DFT results

amorphous In-Ga oxide (In:Ga = 3:1), H atom (neighbours In at 1.86 Å (which has 5 O), In at 1.91 Å (4 O); nearest O at 2.37 and 2.58 Å) at an O vacancy holding one H (charge +1; as H on metal; the missing O was bonded to 3 In and 1 Ga; nearest metals In at 2.0 Å, In at 2.1 Å, Ga at 2.1 Å, In at 2.7 Å and Ga at 3.7 Å); HSE06 on r2SCAN geometries (remark: such values missed their lab check, which had only other elements; a learned potential made the glass); quadrupole coupling C_Q of ²H 0.040 MHz; field-gradient asymmetry η 0.73
amorphous In-Ga-Zn-O (In:Ga:Zn = 2:1:3), H atom (of a hydroxyl; nearest O at 1.005 and 1.64 Å; its O has In at 2.20 Å (which has 5 O), Zn at 2.26 Å (5 O), In at 2.40 Å (6 O)) at interstitial H (charge +1; as a hydroxyl; nearest metals In at 2.5 Å, In at 2.6 Å, Ga at 2.6 Å, Zn at 2.7 Å and In at 2.7 Å); r2SCAN meta-GGA (remark: such values missed their lab check, which had only other elements; a learned potential made the glass); quadrupole coupling C_Q of ²H 0.179 MHz; field-gradient asymmetry η 0.06
non-crystalline In-Zn oxide of metal composition In:Zn = 1:5, H atom (neighbours Zn at 1.74 Å (which has 3 O), In at 2.27 Å (5 O); nearest O at 2.75 and 2.96 Å) at an O vacancy holding one H (charge -1; as H on metal; the missing O was bonded to 1 In and 3 Zn; nearest metals Zn at 1.9 Å, Zn at 2.0 Å, Zn at 2.1 Å, In at 2.6 Å and Zn at 3.1 Å); LAK on r2SCAN geometries (remark: such values missed their lab check, which had only other elements; a learned potential made the glass; metals trap two of the electrons, and in HSE06 such forms are almost never as stable as charge +1); quadrupole coupling C_Q of ²H 0.035 MHz; field-gradient asymmetry η 0.23
amorphous Ga2O3, H atom (neighbours Ga at 1.51 Å (which has 3 O); nearest O at 2.25 and 2.46 Å) at interstitial H (charge -1; as H on metal; nearest metals Ga at 1.5 Å, Ga at 2.4 Å, Ga at 3.1 Å, Ga at 3.2 Å and Ga at 3.3 Å); LAK on r2SCAN geometries (remark: such values missed their lab check, which had only other elements; a learned potential made the glass; usually not the lowest form at this charge); quadrupole coupling C_Q of ²H 0.103 MHz; field-gradient asymmetry η 0.02
non-crystalline In-Zn oxide of metal composition In:Zn = 1:2, H atom (neighbours Zn at 1.68 Å (which has 3 O), In at 1.95 Å (4 O); nearest O at 2.85 and 2.93 Å) at an O vacancy holding two H (charge +2; as one H on metal and a hydroxyl; the missing O was bonded to 2 In and 2 Zn; nearest metals Zn at 1.9 Å, In at 2.4 Å, Zn at 2.7 Å, In at 2.7 Å and Zn at 3.1 Å); LAK on r2SCAN geometries (remark: such values missed their lab check, which had only other elements; a learned potential made the glass); quadrupole coupling C_Q of ²H 0.043 MHz; field-gradient asymmetry η 0.75
amorphous In-Ga-Zn oxide (In:Ga:Zn = 1:1:2), H atom (neighbours Zn at 1.66 Å (which has 3 O), Zn at 1.81 Å (3 O); nearest O at 2.61 and 2.87 Å) at an O vacancy holding one H (charge +1; as H on metal; the missing O was bonded to 1 In and 2 Zn; nearest metals Zn at 1.9 Å, Zn at 1.9 Å, In at 2.8 Å, Ga at 3.2 Å and Ga at 3.4 Å); LAK on r2SCAN geometries (remark: such values missed their lab check, which had only other elements; a learned potential made the glass; the sign means little, as η is near 1); quadrupole coupling C_Q of ²H 0.039 MHz; field-gradient asymmetry η 0.89
non-crystalline Ga-Zn oxide of metal composition Ga:Zn = 2:1, H atom (neighbours Ga at 1.68 Å (which has 4 O), Zn at 1.71 Å (3 O); nearest O at 2.60 and 2.63 Å) at an O vacancy holding one H (charge +1; as H on metal; the missing O was bonded to 2 Ga and 1 Zn; nearest metals Ga at 1.7 Å, Zn at 1.8 Å, Ga at 3.0 Å, Zn at 3.3 Å and Ga at 3.5 Å); LAK on r2SCAN geometries (remark: such values missed their lab check, which had only other elements; a learned potential made the glass); quadrupole coupling C_Q of ²H 0.076 MHz; field-gradient asymmetry η 0.23
amorphous In-Ga-Zn-O (In:Ga:Zn = 2:3:1), H atom (neighbours Zn at 1.67 Å (which has 4 O), Ga at 2.04 Å (4 O), In at 2.17 Å (5 O), In at 2.32 Å (6 O); nearest O at 2.40 and 2.42 Å) at interstitial H (charge -1; as H on metal; nearest metals Zn at 1.7 Å, Ga at 2.0 Å, In at 2.2 Å, In at 2.3 Å and Zn at 2.9 Å); LAK on r2SCAN geometries (remark: such values missed their lab check, which had only other elements; a learned potential made the glass; usually not the lowest form at this charge); quadrupole coupling C_Q of ²H 0.039 MHz; field-gradient asymmetry η 0.18
non-crystalline In-Zn oxide of metal composition In:Zn = 5:1, H atom (neighbours In at 1.80 Å (which has 4 O); nearest O at 2.40 and 2.69 Å; H at 1.46 Å) at two interstitial H from a split H2 (charge 0; as one H on metal and a hydroxyl; the metals nearest to either H are In at 1.8 Å, Zn at 2.3 Å, In at 2.6 Å, In at 2.8 Å and In at 3.2 Å); r2SCAN meta-GGA (remark: such values missed their lab check, which had only other elements; a learned potential made the glass); quadrupole coupling C_Q of ²H 0.043 MHz; field-gradient asymmetry η 0.42